DFT results

Compound & Symmetry & Case & Functional & Remark & Result \\
\hline
rock-salt GaN & - & holes & r²SCAN with spin–orbit coupling & The undoped crystal's own electrons and holes change the coefficient by 10 μV/K or more up to 10¹⁸ per cm³ at 900 K, and the second set's often at heavier doping and lower temperature too. Those values hang on the gap, and on giving electrons and holes the same relaxation time. r2SCAN usually makes a gap too narrow. HSE06 gives these bands a gap of 1.90 eV & 900 K Seebeck coefficient when doped to 1e+18 carriers per cubic centimeter 735 μV K⁻¹; 900 K Seebeck coefficient when doped to 1e+19 carriers per cubic centimeter 666 μV K⁻¹; 900 K Seebeck coefficient when doped to 1e+20 carriers per cubic centimeter 469 μV K⁻¹; 900 K Seebeck coefficient when doped to 1e+21 carriers per cubic centimeter 274 μV K⁻¹ \\
monoclinic Ba$_2$Ag$_2$HfSe$_5$ & C2/m & holes & r²SCAN with spin–orbit coupling & The undoped crystal's own electrons and holes change the coefficient by 10 μV/K or more up to 10¹⁸ per cm³ at 600 K and up to 10¹⁹ at 900 K, and the second set's often at heavier doping and lower temperature too. Those values, of which some even have their sign reversed, hang on the gap, and on giving electrons and holes the same relaxation time. r2SCAN usually makes a gap too narrow. HSE06 gives these bands a gap of 0.85 eV & 900 K Seebeck coefficient when doped to 1e+18 carriers per cubic centimeter -22 μV K⁻¹; 900 K Seebeck coefficient when doped to 1e+19 carriers per cubic centimeter 218 μV K⁻¹; 900 K Seebeck coefficient when doped to 1e+20 carriers per cubic centimeter 194 μV K⁻¹; 900 K Seebeck coefficient when doped to 1e+21 carriers per cubic centimeter 88 μV K⁻¹ \\
orthorhombic CaY$_2$S$_4$ & Pnma & holes & r²SCAN with spin–orbit coupling & - & 900 K Seebeck coefficient when doped to 1e+18 carriers per cubic centimeter 654 μV K⁻¹; 900 K Seebeck coefficient when doped to 1e+19 carriers per cubic centimeter 456 μV K⁻¹; 900 K Seebeck coefficient when doped to 1e+20 carriers per cubic centimeter 262 μV K⁻¹; 900 K Seebeck coefficient when doped to 1e+21 carriers per cubic centimeter 97 μV K⁻¹ \\
I-Cu$_2$WS$_4$ & - & electron carriers & HSE06 with spin–orbit coupling & - & 900 K Seebeck coefficient when doped to 1e+18 carriers per cubic centimeter -772 μV K⁻¹; 900 K Seebeck coefficient when doped to 1e+19 carriers per cubic centimeter -574 μV K⁻¹; 900 K Seebeck coefficient when doped to 1e+20 carriers per cubic centimeter -378 μV K⁻¹; 900 K Seebeck coefficient when doped to 1e+21 carriers per cubic centimeter -196 μV K⁻¹ \\
orthorhombic CsAlBr$_4$ & Pnma & electron carriers & r²SCAN with spin–orbit coupling & - & 900 K Seebeck coefficient when doped to 1e+18 carriers per cubic centimeter -524 μV K⁻¹; 900 K Seebeck coefficient when doped to 1e+19 carriers per cubic centimeter -329 μV K⁻¹; 900 K Seebeck coefficient when doped to 1e+20 carriers per cubic centimeter -153 μV K⁻¹ \\
orthorhombic Na$_3$LiP$_2$O$_7$ & C222$_1$ & electron carriers & r²SCAN with spin–orbit coupling & - & 900 K Seebeck coefficient when doped to 1e+18 carriers per cubic centimeter -552 μV K⁻¹; 900 K Seebeck coefficient when doped to 1e+19 carriers per cubic centimeter -355 μV K⁻¹; 900 K Seebeck coefficient when doped to 1e+20 carriers per cubic centimeter -172 μV K⁻¹ \\
triclinic ordered Ba$_{0.75}$Sr$_{0.25}$Si$_2$O$_2$N$_2$ & P1 & holes & r²SCAN with spin–orbit coupling & - & 900 K Seebeck coefficient when doped to 1e+18 carriers per cubic centimeter 750 μV K⁻¹; 900 K Seebeck coefficient when doped to 1e+19 carriers per cubic centimeter 552 μV K⁻¹; 900 K Seebeck coefficient when doped to 1e+20 carriers per cubic centimeter 355 μV K⁻¹; 900 K Seebeck coefficient when doped to 1e+21 carriers per cubic centimeter 172 μV K⁻¹ \\
β-GaO(OH) & Pmn21 & electrons & HSE06 with spin–orbit coupling & - & 900 K Seebeck coefficient when doped to 1e+18 carriers per cubic centimeter -489 μV K⁻¹; 900 K Seebeck coefficient when doped to 1e+19 carriers per cubic centimeter -294 μV K⁻¹; 900 K Seebeck coefficient when doped to 1e+20 carriers per cubic centimeter -122 μV K⁻¹ \\
orthorhombic LiInGeO$_4$ & Pnma & holes & HSE06 with spin–orbit coupling & - & 900 K Seebeck coefficient when doped to 1e+18 carriers per cubic centimeter 829 μV K⁻¹; 900 K Seebeck coefficient when doped to 1e+19 carriers per cubic centimeter 631 μV K⁻¹; 900 K Seebeck coefficient when doped to 1e+20 carriers per cubic centimeter 433 μV K⁻¹; 900 K Seebeck coefficient when doped to 1e+21 carriers per cubic centimeter 240 μV K⁻¹ \\
orthorhombic BeSiN2 & Pna21 & electrons & r²SCAN with spin–orbit coupling & - & 900 K Seebeck coefficient when doped to 1e+18 carriers per cubic centimeter -624 μV K⁻¹; 900 K Seebeck coefficient when doped to 1e+19 carriers per cubic centimeter -426 μV K⁻¹; 900 K Seebeck coefficient when doped to 1e+20 carriers per cubic centimeter -240 μV K⁻¹; 900 K Seebeck coefficient when doped to 1e+21 carriers per cubic centimeter -122 μV K⁻¹ \\
orthorhombic ordered Hg$_{0.5}$Cd$_{0.5}$S & Pmn2$_1$ & electron carriers & r²SCAN with spin–orbit coupling & The undoped crystal's own electrons and holes change the coefficient by 10 μV/K or more up to 10¹⁸ per cm³ at 900 K, and the second set's often at heavier doping and lower temperature too. Those values hang on the gap, and on giving electrons and holes the same relaxation time. r2SCAN usually makes a gap too narrow. HSE06 gives these bands a gap of 1.25 eV & 900 K Seebeck coefficient when doped to 1e+18 carriers per cubic centimeter -312 μV K⁻¹; 900 K Seebeck coefficient when doped to 1e+19 carriers per cubic centimeter -171 μV K⁻¹; 900 K Seebeck coefficient when doped to 1e+20 carriers per cubic centimeter -64 μV K⁻¹ \\
rhombohedral BaSiF$_6$ & R$\bar{3}$m & electron carriers & HSE06 with spin–orbit coupling & - & 900 K Seebeck coefficient when doped to 1e+18 carriers per cubic centimeter -546 μV K⁻¹; 900 K Seebeck coefficient when doped to 1e+19 carriers per cubic centimeter -349 μV K⁻¹; 900 K Seebeck coefficient when doped to 1e+20 carriers per cubic centimeter -164 μV K⁻¹ \\
monoclinic Na$_2$PdP$_2$O$_7$ & C2/c & electron carriers & r²SCAN with spin–orbit coupling & The electrons are so heavy that they may hop rather than move in bands, which the calculation assumes & 900 K Seebeck coefficient when doped to 1e+18 carriers per cubic centimeter -774 μV K⁻¹; 900 K Seebeck coefficient when doped to 1e+19 carriers per cubic centimeter -575 μV K⁻¹; 900 K Seebeck coefficient when doped to 1e+20 carriers per cubic centimeter -376 μV K⁻¹; 900 K Seebeck coefficient when doped to 1e+21 carriers per cubic centimeter -172 μV K⁻¹ \\
triclinic Bi$_3$InTa$_4$O$_{16}$ & P1 & electron carriers & r²SCAN with spin–orbit coupling & - & 900 K Seebeck coefficient when doped to 1e+18 carriers per cubic centimeter -743 μV K⁻¹; 900 K Seebeck coefficient when doped to 1e+19 carriers per cubic centimeter -544 μV K⁻¹; 900 K Seebeck coefficient when doped to 1e+20 carriers per cubic centimeter -346 μV K⁻¹; 900 K Seebeck coefficient when doped to 1e+21 carriers per cubic centimeter -150 μV K⁻¹ \\
zinc-blende CdTe & F-43m & holes & HSE06 with spin–orbit coupling & - & 900 K Seebeck coefficient when doped to 1e+18 carriers per cubic centimeter 616 μV K⁻¹; 900 K Seebeck coefficient when doped to 1e+19 carriers per cubic centimeter 419 μV K⁻¹; 900 K Seebeck coefficient when doped to 1e+20 carriers per cubic centimeter 229 μV K⁻¹; 900 K Seebeck coefficient when doped to 1e+21 carriers per cubic centimeter 89 μV K⁻¹ \\
trigonal YCuSeS & P3m1 & holes & r²SCAN with spin–orbit coupling & - & 900 K Seebeck coefficient when doped to 1e+18 carriers per cubic centimeter 697 μV K⁻¹; 900 K Seebeck coefficient when doped to 1e+19 carriers per cubic centimeter 502 μV K⁻¹; 900 K Seebeck coefficient when doped to 1e+20 carriers per cubic centimeter 310 μV K⁻¹; 900 K Seebeck coefficient when doped to 1e+21 carriers per cubic centimeter 147 μV K⁻¹ \\
rock-salt CsF & Fm$\bar{3}$m & electron carriers & HSE06 with spin–orbit coupling & - & 900 K Seebeck coefficient when doped to 1e+18 carriers per cubic centimeter -569 μV K⁻¹; 900 K Seebeck coefficient when doped to 1e+19 carriers per cubic centimeter -375 μV K⁻¹; 900 K Seebeck coefficient when doped to 1e+20 carriers per cubic centimeter -210 μV K⁻¹; 900 K Seebeck coefficient when doped to 1e+21 carriers per cubic centimeter -109 μV K⁻¹ \\
triclinic Rb$_2$UO$_2$Cl$_4$·2H$_2$O & P$\bar{1}$ & electron carriers & r²SCAN with spin–orbit coupling & The electrons are so heavy that they may hop rather than move in bands, which the calculation assumes & 900 K Seebeck coefficient when doped to 1e+18 carriers per cubic centimeter -784 μV K⁻¹; 900 K Seebeck coefficient when doped to 1e+19 carriers per cubic centimeter -586 μV K⁻¹; 900 K Seebeck coefficient when doped to 1e+20 carriers per cubic centimeter -387 μV K⁻¹; 900 K Seebeck coefficient when doped to 1e+21 carriers per cubic centimeter -182 μV K⁻¹ \\
orthorhombic CaMgO$_2$ & Pnma & electron carriers & HSE06 with spin–orbit coupling & - & 900 K Seebeck coefficient when doped to 1e+18 carriers per cubic centimeter -530 μV K⁻¹; 900 K Seebeck coefficient when doped to 1e+19 carriers per cubic centimeter -334 μV K⁻¹; 900 K Seebeck coefficient when doped to 1e+20 carriers per cubic centimeter -156 μV K⁻¹ \\
monoclinic Na$_3$In(PO$_4$)$_2$ & C2/m & electron carriers & r²SCAN with spin–orbit coupling & - & 900 K Seebeck coefficient when doped to 1e+18 carriers per cubic centimeter -557 μV K⁻¹; 900 K Seebeck coefficient when doped to 1e+19 carriers per cubic centimeter -360 μV K⁻¹; 900 K Seebeck coefficient when doped to 1e+20 carriers per cubic centimeter -175 μV K⁻¹ \\
La4Ge3 & I-43d & holes & HSE06 with spin–orbit coupling & - & 900 K Seebeck coefficient when doped to 1e+18 carriers per cubic centimeter 36 μV K⁻¹; 900 K Seebeck coefficient when doped to 1e+19 carriers per cubic centimeter 41 μV K⁻¹; 900 K Seebeck coefficient when doped to 1e+20 carriers per cubic centimeter 75 μV K⁻¹; 900 K Seebeck coefficient when doped to 1e+21 carriers per cubic centimeter 59 μV K⁻¹ \\
rhombohedral Ba$_3$V$_2$O$_8$ & R$\bar{3}$m & electron carriers & HSE06 with spin–orbit coupling & - & 900 K Seebeck coefficient when doped to 1e+18 carriers per cubic centimeter -788 μV K⁻¹; 900 K Seebeck coefficient when doped to 1e+19 carriers per cubic centimeter -590 μV K⁻¹; 900 K Seebeck coefficient when doped to 1e+20 carriers per cubic centimeter -392 μV K⁻¹; 900 K Seebeck coefficient when doped to 1e+21 carriers per cubic centimeter -195 μV K⁻¹ \\
monoclinic Ba$_2$Mg$_2$As$_2$O & C2/m & holes & r²SCAN with spin–orbit coupling & - & 900 K Seebeck coefficient when doped to 1e+18 carriers per cubic centimeter 752 μV K⁻¹; 900 K Seebeck coefficient when doped to 1e+19 carriers per cubic centimeter 555 μV K⁻¹; 900 K Seebeck coefficient when doped to 1e+20 carriers per cubic centimeter 358 μV K⁻¹; 900 K Seebeck coefficient when doped to 1e+21 carriers per cubic centimeter 172 μV K⁻¹ \\
rhombohedral Ba$_3$(AsO$_4$)$_2$ & R$\bar{3}$m & holes & HSE06 with spin–orbit coupling & - & 900 K Seebeck coefficient when doped to 1e+18 carriers per cubic centimeter 848 μV K⁻¹; 900 K Seebeck coefficient when doped to 1e+19 carriers per cubic centimeter 650 μV K⁻¹; 900 K Seebeck coefficient when doped to 1e+20 carriers per cubic centimeter 452 μV K⁻¹; 900 K Seebeck coefficient when doped to 1e+21 carriers per cubic centimeter 255 μV K⁻¹ \\
α-BaZr(PO$_4$)$_2$ & - & holes & r²SCAN with spin–orbit coupling & - & 900 K Seebeck coefficient when doped to 1e+18 carriers per cubic centimeter 835 μV K⁻¹; 900 K Seebeck coefficient when doped to 1e+19 carriers per cubic centimeter 637 μV K⁻¹; 900 K Seebeck coefficient when doped to 1e+20 carriers per cubic centimeter 438 μV K⁻¹; 900 K Seebeck coefficient when doped to 1e+21 carriers per cubic centimeter 243 μV K⁻¹ \\
tetragonal AgAlSe$_2$ & P$\bar{4}$m2 & electron carriers & HSE06 with spin–orbit coupling & - & 900 K Seebeck coefficient when doped to 1e+18 carriers per cubic centimeter -414 μV K⁻¹; 900 K Seebeck coefficient when doped to 1e+19 carriers per cubic centimeter -223 μV K⁻¹; 900 K Seebeck coefficient when doped to 1e+20 carriers per cubic centimeter -80 μV K⁻¹ \\
orthorhombic La$_2$TiO$_5$ & - & holes & r²SCAN with spin–orbit coupling & - & 900 K Seebeck coefficient when doped to 1e+18 carriers per cubic centimeter 799 μV K⁻¹; 900 K Seebeck coefficient when doped to 1e+19 carriers per cubic centimeter 601 μV K⁻¹; 900 K Seebeck coefficient when doped to 1e+20 carriers per cubic centimeter 402 μV K⁻¹; 900 K Seebeck coefficient when doped to 1e+21 carriers per cubic centimeter 203 μV K⁻¹ \\
BaCa2As2 & P-3m1 & holes & r²SCAN with spin–orbit coupling & - & 900 K Seebeck coefficient when doped to 1e+18 carriers per cubic centimeter 837 μV K⁻¹; 900 K Seebeck coefficient when doped to 1e+19 carriers per cubic centimeter 640 μV K⁻¹; 900 K Seebeck coefficient when doped to 1e+20 carriers per cubic centimeter 442 μV K⁻¹; 900 K Seebeck coefficient when doped to 1e+21 carriers per cubic centimeter 246 μV K⁻¹ \\
MoO2Br2 & Cc & holes & HSE06 with spin–orbit coupling & - & 900 K Seebeck coefficient when doped to 1e+18 carriers per cubic centimeter 756 μV K⁻¹; 900 K Seebeck coefficient when doped to 1e+19 carriers per cubic centimeter 558 μV K⁻¹; 900 K Seebeck coefficient when doped to 1e+20 carriers per cubic centimeter 361 μV K⁻¹; 900 K Seebeck coefficient when doped to 1e+21 carriers per cubic centimeter 174 μV K⁻¹ \\
trigonal SrMg$_5$Sb$_4$ & P$\bar{3}$m1 & electron carriers & r²SCAN with spin–orbit coupling & The undoped crystal's own electrons and holes change the coefficient by 10 μV/K or more up to 10¹⁹ per cm³ at 900 K, and the second set's often at heavier doping and lower temperature too. Those values hang on the gap, and on giving electrons and holes the same relaxation time. r2SCAN usually makes a gap too narrow. HSE06 gives these bands a gap of 0.71 eV & 900 K Seebeck coefficient when doped to 1e+18 carriers per cubic centimeter -311 μV K⁻¹; 900 K Seebeck coefficient when doped to 1e+19 carriers per cubic centimeter -418 μV K⁻¹; 900 K Seebeck coefficient when doped to 1e+20 carriers per cubic centimeter -235 μV K⁻¹; 900 K Seebeck coefficient when doped to 1e+21 carriers per cubic centimeter -67 μV K⁻¹ \\
epsilon-Bi2O3 & Pccn & holes & HSE06 with spin–orbit coupling & - & 900 K Seebeck coefficient when doped to 1e+18 carriers per cubic centimeter 728 μV K⁻¹; 900 K Seebeck coefficient when doped to 1e+19 carriers per cubic centimeter 530 μV K⁻¹; 900 K Seebeck coefficient when doped to 1e+20 carriers per cubic centimeter 336 μV K⁻¹; 900 K Seebeck coefficient when doped to 1e+21 carriers per cubic centimeter 164 μV K⁻¹ \\
tetragonal AgCd$_2$AlSe$_4$ & I$\bar{4}$2m & electron carriers & r²SCAN with spin–orbit coupling & - & 900 K Seebeck coefficient when doped to 1e+18 carriers per cubic centimeter -388 μV K⁻¹; 900 K Seebeck coefficient when doped to 1e+19 carriers per cubic centimeter -201 μV K⁻¹; 900 K Seebeck coefficient when doped to 1e+20 carriers per cubic centimeter -71 μV K⁻¹ \\